| Compound | Case | Theory | Remark | log₁₀ K_bind (25 °C) | Standard free energy of reaction (ΔG°_r, 25 °C) [kJ/mol] |
|---|---|---|---|---|---|
| [Sc(H2O)7]^3+ + C3H2O4^2- = [Sc(C3H2O4)(H2O)4]^+ + 3 H2O (aqueous) | ligand, in any protonation state: malonate | ωB97M-V/SMD//B3LYP-D4 with no outer waters | this method missed its lab check; the method's mean absolute error on like measurements is 8.1 log units | 22.3 | -127.3 |